Calculated properties

MS0 run on (100) AgLaO surface (space group P4/nmm, No. 129), film 6.0 angstroms in thickness (remark: doubtful: it includes the strain energy of another functional's geometry) finished: surface energy = 0.74 J/m2
hybrid DFT (HSE06) run on Ag3CuIn (space group Pnma), (100) surface, 13.9 Å film finished: work function = 4.19 eV
MS-PBEl run on SnHf5Sb2 (space group C2/c, No. 15), Ge at the Sn position (GeSn), on 1 of 4 sublattice sites finished: density of states within about 0.4 eV of the Fermi level = 0.674 states/eV per atom
HSEsol run on (10-10) Ga3MnY2 surface (space group P63/mmc, No. 194), film 4.8 angstroms in thickness finished: work function = 3.12 eV
r2SCAN+SOC run on BaPd2Ga (space group R-3m) finished: calculated band gap = 0.00 eV
DFT (PBEsol) run on (010) Ag2GeSTe2 surface (space group Cmc21, No. 36), film 10.9 angstroms in thickness finished: ionization potential = 5.05 eV
PET-MAD-S 1.6 (machine-learned potential) run on SnLa4Se3 (space group I4/mmm, No. 139) finished: bulk modulus = 62 GPa
MS-PBEl run on In2Ga3P4As (space group Cm) (remark: doubtful: it includes the strain energy of another functional's geometry) finished: formation energy = -0.30 eV/atom
DFT (r2SCAN) run on (100) HfSi2C3 surface (space group Imm2, No. 44), film 8.0 angstroms in thickness finished: electron affinity = 3.45 eV
DFT (r2SCAN) run on TaSc2MgN4 (space group P2/m, No. 10), W at the Ta position (WTa), on 1 of 4 sublattice sites finished: substitution energy = 2.23 eV
DFT (r2SCAN) run on GaLa3O (space group Pm-3m, No. 221) finished: lattice constant a = 5.009 Å
DFT (r2SCAN) run on PtCa6O8 (space group Fm-3m, No. 225) finished: median energy of the optical transitions = 8.431 eV